First-principles data

crystal & system & theory & remark & Co 2p3/2 chemical shift referenced to the substrate's own Co 2p3/2 line [eV] \\
\hline
clean Co(0001) & surface Co atom (bonded to 9 Co, and to C and O of the adsorbate; 0.1 Å above the adsorbate-free surface's top heavy atom) beside the adsorbed product of the step OMe* → H2C=O* + H* (earlier: OMe is adsorbed alone), adsorbate coverage of 1.19 per nm² & RPBE ΔSCF on r2SCAN+rVV10 geometries & the product may have lower forms; about the mean of a spin-split line & -0.01 \\